Computed values

KGa3 in I-4m2 by r²SCAN+rVV10 → formation energy per atom -0.23 eV/atom